Simulation summary

According to DFT-HSE06, the (100) face of Sc5SbTe4 (I4/m, #87) (thickness t = 9.2 Å) (remark: doubtful: it includes the strain energy of another functional's geometry) has a surface energy of 0.57 J/m2.